Simulation summary

DFT-r2SCAN gives the (10-11) surface of TiMoN2 [P-6m2] a surface energy of 1.82 J/m².
DFT-r2SCAN gives the (10-10) facet of ScSnH [P-6m2] a surface energy of 0.79 J/m².
DFT-r2SCAN gives the (11-23) surface of ScZrMnCo3 [R3m] a surface energy of 2.10 J/m².
DFT-r2SCAN predicts that the (100) surface of Au3HfTe4 [P-43m] has a surface energy of 0.31 J/m².
r2SCAN+rVV10 predicts that the (110) facet of Te3Se [C2/m] has a surface energy of 0.20 J/m².
DFT-r2SCAN gives the (001) facet of NdMnO3 (neodymium manganite) [Pnma] a surface energy of 1.25 J/m².
r2SCAN+U predicts that the (210) surface of Sr2CrTaO6 [Fm-3m] has a surface energy of 1.70 J/m².
DFT-r2SCAN gives the (100) facet of Mg2Ir5AlB2 [P4/mbm] a surface energy of 2.36 J/m².
DFT-r2SCAN gives the (20-21) surface of Hf2ZnAl3 [P63/mmc] a surface energy of 1.83 J/m².
DFT-r2SCAN gives the (110) facet of V2Mo13 [P-1] a surface energy of 3.30 J/m².
r2SCAN+rVV10 predicts that the (100) surface of KAg2Te2 [P21/m] has a surface energy of 0.41 J/m².
DFT-r2SCAN predicts that the (101) surface of RbCu4Se3 [P4/mmm] has a surface energy of 0.27 J/m².